Calculated properties

| Formula | System | Theory | Remark | min. E_seg, E(most stable segregation site) − E(most stable site in bulk Rh) [eV] |
|---|---|---|---|---|
| Ru-doped Σ5 (001) twist grain boundary of fcc Rh | segregant areal density 1.38 nm^-2 | RPBE | the same calculation in r2SCAN missed its lab check | -0.07 |